[DFT (PBEsol)] CuZnAl4 in I422, (100) surface, 6.1 Å film: D(E) averaged from about 0.2 eV below to about 0.2 eV above E_F = 0.256 states/eV per atom
[PW91] trigonal zirconium ditelluride (ZrTe2) in #164, 2D form, 3 layers: D(E) averaged from about 0.2 eV below to about 0.2 eV above E_F = 0.319 states/eV per atom